Simulation summary

At the DFT (r2SCAN) level, AgMg3(CO3)4 in C2, No. 5 shows a highest spin moment in any atom-centred sphere of 0.39 Bohr magnetons.

According to DFT (r2SCAN), NiPd4Pt in C2/m, No. 12 has a bulk elastic modulus of 193 GPa.

According to DFT (r2SCAN), Nb4VS8 in P63/mmc, No. 194 has an EFG tensor eigenvalue Vzz for V of 2.28 ×10²¹ V/m², a (Vxx − Vyy)/Vzz at the V site of 0.01, a V quadrupolar coupling magnitude of 2.86 MHz and a highest-frequency V NQR line of 0.613 MHz.

At the DFT (r2SCAN) level, Zr3NbFe4 in P4/mmm shows a formation energy of 0.0 eV per atom.

According to DFT (r2SCAN), Cs2SO4 in Pnma has a bulk elastic modulus of 27 GPa. As measured, it has a bulk modulus of 28.4 GPa.

At the DFT (r2SCAN) level, TaPt9Ga2 in P4/mmm, No. 123 shows a Ga 4p orbital occupancy per atom of 2.1 and a normalized first moment of the occupied Ga 4p projected density of states about EF of -4.98 eV.

At the DFT (r2SCAN) level, Nb4Re in R-3m, No. 166 shows a width of the hyperbolic frequency range of 0.00 eV and an interband ε2 averaged over 800–2500 nm of 52.

At the DFT (r2SCAN) level, Cs3LaSb2O6 in P-3m1, No. 164 shows an n-type DOS effective mass of 5.9 m_0, a Nc at 300 K of 3.6e+20 per cm³, a CB1–CB2 separation of 0.00 eV, an effective mass of holes of 1.8 m_0, a density-of-states mass md* for holes of 3.4 m_0 and a NV (300 K) of 1.5e+20 per cm³.